DFT results

Experiment gives NaCaBeSi2O6F (P212121) a refractive index of 1.595 (leucophanite, at 589 nm, single listed value). When NaCaBeSi2O6F (P212121) is calculated with r2SCAN shifted to the HSE06 gap, the refractive index along the a axis at 589 nm is 1.58, the refractive index at 589 nm for light polarized along b is 1.59 and the index of refraction along c at a wavelength of 589 nm is 1.59. When FeOsO4 (I4_1md) is calculated with r2SCAN+U, the electric field gradient V_zz at Fe is -4.24 ×10²¹ V/m² and the η_Q(Fe) is 0.36.